Calculated properties

[DFT-HSE06] Pb₂AlHf₅(101) slab in I4/mcm, film thickness 4.9 Å: computed energy gap = 0.00 eV
[DFT-PBEsol] Ta2NbRu4Co5 in Pm, neutral Co vacancy (next to 4 Co, 2 Nb, 4 Ru and 2 Ta), 24-atom cell, from the pure elements: formation energy E_f = 2.21 eV
[DFT-r2SCAN] Zr2MoGe6 in C222: electronic DOS in a window of about ±0.2 eV centered on the Fermi energy = 0.264 states/eV per atom
[r2SCAN+D3(BJ)] In₇N₂PAs₄ in Imm2, Sn incorporated on the In sublattice (Sn_{In}) (site 1 of 7), 7.14% Sn-doped (remark: doubtful): total magnetic moment per cell = 0.467 μB, maximum spin magnetic moment on a single atom = 0.037 μB